Calculations on gaseous Mo(EtCp)2H⁺ (triplet, cation of: bis(ethylcyclopentadienyl)hydridomolybdenum) with ωB97X-D3(BJ) (remark: a ground state's spin is unsure) yield a smallest molybdenum–carbon internuclear separation (central atom to ligand) of 2.294 Å, a longest centre–ligand distance r_max(Mo–C) of 2.332 Å, a Mo–H distance (center to ligand) of 1.676 Å, a EtCp-Mo-EtCp angle of 156 degrees and a EtCp-Mo-H angle of 102 degrees.

Calculations on Ni_{Hf} in monoclinic hafnium oxide (charge +2, spin 1, about C1 symmetry, nucleus: Ni with 6 O at 1.84 to 2.01 Å, part of the defect, 1.94 Å from the atom with the most spin) with HSE (remark: transition-metal guests' couplings missed their lab check; a lower, rearranged state exists; much of the isotropic part may be the PAW potential's error; the orbital term is left out, and may be large) yield a nickel-61 hyperfine coupling tensor eigenvalue closest to zero of 7.87 MHz, an intermediate-magnitude principal value of the ⁶¹Ni hyperfine tensor of 8.39 MHz, a ⁶¹Ni A-tensor principal value of greatest magnitude of 10.2 MHz and a core spin-polarization part of the ⁶¹Ni Fermi contact interaction of -2.09 MHz.

Calculations on the Si0.5Ge0.5(100)-(2×1):H surface (one H on each dimer atom) with 19.6 O per nm² then adsorbed (1.23 nm² cell) with RPBE//r2SCAN+rVV10 (remark: a rebuilt layer, which a real surface needn't reach; one random arrangement of the alloy; r2SCAN+rVV10 missed its lab check on level shifts) yield an E_vac(modified) − E_vac(unmodified), each relative to the potential deep in the slab of 0.21 eV.

With r²SCAN, we obtain for Fe replacing Si at a full screw dislocation in cubic Si (silicon) (Fd-3m) (Burgers vector 1/2⟨110⟩, line along ⟨110⟩, core structure: glide set, reconstructed with a double period, one defect per 15.4 Å of line) (remark: this method missed its lab check) an Eb to the dislocation (Eb > 0 attractive), EF − E_VBM = 0.21 eV of 1.39 eV and an Eb to the dislocation (Eb > 0 attractive), EF − E_VBM = 0.57 eV of 1.17 eV.

With GGA-PBEsol, we obtain for rutile TiO2 ((110) film clamped to the lattice of IrO2, space group Cmm2) (remark: not checked against measurements) a strain energy relative to the unstrained cell of 128.3 meV per formula unit, an in-plane stress (σxx + σyy)/2 (tensile positive) of 5.3 GPa, an in-plane misfit strain from the basal lattice constant (tensile positive) of -2.63 % and an in-plane strain imposed via lattice parameter c (positive = tensile) of 7.32 %.

With r²SCAN, we obtain for an O vacancy in amorphous In-Zn oxide (In:Zn = 1:1) (162-atom sample no. 6, Fermi level at the conduction band minimum, against ½O2) (remark: a learned potential made the glass; not checked against measurements) a formation energy E^f[X^q] of the lowest-energy site, q = +2 of 1.66 eV.

Calculations on cyclo[CCHCHCHCHCH](ads) + O(ads) → cyclo[CCCHCHCHCH](ads) + OH(ads) on Ru(0001) with optB88-vdW//rev-vdW-DF2 (remark: not checked against measurements) yield a ΔrE for separately adsorbed species of 0.99 eV.

Calculations on the gas-phase reaction Bi(nPr)3 → Bi(nPr)2 + nPr with a collision-limit estimate on r2SCAN-D4//PBE0-D3(BJ) (remark: not checked against measurements) yield an upper limit of log10 k∞ (k∞ in s⁻¹) at 200 °C of 0.7, an upper limit of log10 k∞ (k∞ in s⁻¹) at 300 °C of 4.2 and an upper limit of log10 k∞ (k∞ in s⁻¹) at 400 °C of 6.6.

With RPBE, we obtain for NH adsorbed on bare CoSi2(111), ending in a Si-Co-Si trilayer (coverage 0.91 per nm², intact) (remark: a bond of the surface opens) a shortest adsorbate–surface N–Si distance of 1.97 Å.

Calculations on the adsorbed-state dissociation Al(N(CH3)2)Cl2* → AlCl2* + N(CH3)2* on Al3Sc(111) terminated by both Al and Sc with harmonic transition-state theory on RPBE//rev-vdW-DF2 yield a log10 k_fwd (s⁻¹) at 200 °C of 4.1, a log10 k_fwd (s⁻¹) at 300 °C of 5.8, a log10 k_fwd (s⁻¹) at 400 °C of 7.0, a log10 of the reverse rate constant in s⁻¹ at 300 °C, per site at unit coverages of 7.0 and a log10 of the reaction probability per incident gas molecule at 300 °C of -5.8.

With RPBE ΔSCF on r2SCAN+rVV10 geometries, we obtain for a Mo atom (bonded to 5 Cl, and to 2 W of the surface) of intact adsorbed MoCl5 on bare (110)-oriented tungsten surface (coverage 0.88 per nm²) (remark: not checked against measurements; may be in another magnetic state; at best metastable, as a reacted form is lower; less sure for a transition metal in a compound) a Mo 3d5/2 core-level shift vs. Mo bonded to 6 C in gaseous molybdenum hexacarbonyl (adsorbate-free surface work function added) of -2.12 eV.

With r2SCAN+rVV10//rev-vdW-DF2, we obtain for NH2 on Al-terminated Al3Ti(110) (remark: the same calculation in rev-vdW-DF2 missed its lab check) a ΔEf [NH3(g)/H2(g) reference] of -1.14 eV.